Computed values

- GeO₈P₂Yb (C2/c): r2SCAN heat of formation -2.48 eV atom⁻¹
- Hg3UF6 (P-31m): r²SCAN+rVV10 average QTAIM atomic volume of Hg 22.6 Å^3, average QTAIM atomic volume of U 15.1 Å^3, average QTAIM atomic volume of F 14.5 Å^3